DFT results

Task: estimate the HISS result for an undercoordinated Si atom with three C neighbours near the interface of 4H-SiC/SiO2 on the polar faces of the 4H-SiC (0.8 Å into the 4H-SiC from interface 1, the Si face, (0001), of 4H-SiC against SiO2, total charge 0, reaction: Si-H + HF → Si-F + H2) (remark: one path at one site in one model; not checked against measurements).
Answer: IS energy vs. isolated neutral passivated site + HF(g) -0.26 eV, ETS − [E(neutral passivated site) + E(HF, gas)] 1.34 eV, E_final − [E(isolated neutral passivated site) + E(HF, gas)] -0.78 eV and asymptotic reaction energy (separated reactants to separated products) -0.88 eV

Q: What does HSE06 hybrid DFT give for a silicon dangling bond with back bonds to two oxygen atoms and one silicon atom near the interface of SiO2 with Si0.75Ge0.25(110) strained to match the silicon lattice (1.4 Å into the amorphous SiO2 from interface 1, total charge 0, reaction: Si-H + HF → Si-F + H2) (remark: one path at one site in one model; not checked against measurements)?
A: The IS energy vs. isolated neutral passivated site + HF(g) is -0.21 eV, the ETS − [E(neutral passivated site) + E(HF, gas)] is 1.34 eV and the asymptotic reaction energy (separated reactants to separated products) is -1.31 eV.